First-principles data

aqueous [SbOF2(OH)3]²⁻, octahedral, singlet by ωB97M-V/SMD//B3LYP-D4 with no outer waters -> WBI(Sb–F) 0.40, Sb–O(oxo) Wiberg bond order 0.93, minimum Sb–OH Wiberg bond order 0.53, max. WBI(Sb–OH) 0.56